Compound & Space group & System & Method & Remark & Result \\
\hline
CH$_3$OH on the (111) surface of platinum & - & - & rev-vdW-DF2 & - & shortest bond from adsorbate O to surface Pt 2.31 Å; C-H bond length within the adsorbate 1.10 Å; C-O bond length within the adsorbate 1.45 Å; O-H bond length within the adsorbate 0.98 Å \\
a-C:H with 36 at.% H (modeled as C$_{96}$H$_{54}$) & - & reaction C=C + HF → C(F)-CH of one molecule with one C=C bond, at one 1.35 Å bond picked for a low transition state, with the attacked C bonded to 3 C, and the double bond's other C to 3 C at angles of 109° and 115° to the bond & transition-state theory on r2SCAN+rVV10 & not checked against measurements; the glass is a bond-switching model; no tunnelling or back reaction & log10 of the prefactor in s⁻¹ (including the zero-point term, 25 °C) 12.5; log10 of the rate constant in s⁻¹ (once the molecule is beside the bond, 400 °C) 4.6; log10 of the rate per bond in s⁻¹ (in equilibrium with the gas at 1 bar, 400 °C) 0.8; log10 of the prefactor in s⁻¹ (including the zero-point term, 400 °C) 12.4; log10 of the rate constant in s⁻¹ (once the molecule is beside the bond, 900 °C) 7.9; log10 of the rate per bond in s⁻¹ (in equilibrium with the gas at 1 bar, 900 °C) 2.9 \\
otherwise H-passivated Si(001)-(2×1) surface & - & band of the rock of CH3 bonded to Si (mixed with the wag of SiH2 bonded to C and Ge; Si-C stretch of CH3 bonded to Si; the lower in wavenumber of 2 such; one mode per cell) at the reacting site after the step SiH3CH3(g) → SiH2CH3* + H* (at the two atoms of one dimer (bare Ge and bare Ge)), cell area 2.4 nm² & r2SCAN+rVV10 & the product may have lower forms & harmonic wavenumber 673 cm-1; harmonic wavenumber with D in place of H 497 cm-1 \\
HfSiO4 & I41/amd & N on O's site next to a vacancy of O, charge +1, atom: O with 2 Si at 1.65 to 1.83 Å and 1 Hf at 2.25 Å, 3.0 Å from the defect & DFT (r2SCAN) & - & Bader charge of O (ground state) -1.60 e; change in the Bader charge of O (from the perfect crystal) -0.12 e \\